Calculated properties

| compound | system | method | remark | isotropic ¹⁷O hyperfine coupling [MHz] | principal ¹⁷O hyperfine value (smallest in size) [MHz] | principal ¹⁷O hyperfine value (middle in size) [MHz] | principal ¹⁷O hyperfine value (largest in size) [MHz] |
|---|---|---|---|---|---|---|---|
| amorphous InGaZnO4 | O atom (neighbours Ga at 1.90 Å (which has 3 O), Zn at 2.03 Å (4 O), In at 2.18 Å (6 O), In at 2.64 Å (6 O); 2.86 Å from the defect) at an O vacancy (charge +1; the missing O was bonded to 1 Ga and 2 Zn; nearest metals Ga at 1.7 Å, Zn at 2.1 Å, Zn at 2.4 Å, Ga at 3.2 Å and Ga at 3.4 Å) | r2SCAN | not checked against measurements; a learned potential made the glass; it may ionize in a larger cell; this form is never the stable one in HSE06 | -94.0 | -86.0 | -86.0 | -111 |